{"compound": "c-Si", "system": "(V_Si–Zn_Si) defect complex, charge -2, spin 1, about C3v symmetry, nucleus: Si with 4 Si at 2.35 to 2.37 Å, 2.37 Å from the atom with the most spin, mean of 6 alike", "method": "DD-PBE0 on HSE06 geometries", "remark": "rough, as it's sensitive to the k-mesh; the isotropic part lacks core polarization", "²⁹Si isotropic hf coupling (A_xx + A_yy + A_zz)/3 [MHz]": -7.13, "b(²⁹Si) (A∥ = a + 2b) [MHz]": -2.04}
{"compound": "α-quartz SiO2", "system": "(Cu_i–C_O) defect complex, charge +1, spin 1, about C1 symmetry, nucleus: Si with 3 O at 1.60 to 1.68 Å and 1 C at 1.79 Å, 1.79 Å from the atom with the most spin", "method": "r2SCAN on HSE06 geometries", "remark": "the ground state is unsure; the isotropic part lacks core polarization", "²⁹Si isotropic hf coupling (A_xx + A_yy + A_zz)/3 [MHz]": 25.7, "b(²⁹Si) (A∥ = a + 2b) [MHz]": -1.07}